Simulation summary

At the r²SCAN level, Cd$_2$Ag$_2$I$_5$Cl in Cm (remark: doubtful: the cell and its end members may not have kept one structure) shows a mixing energy relative to AgCdCl$_3$ and AgCdI$_3$ in the C2/m structure of 3.367 meV per atom.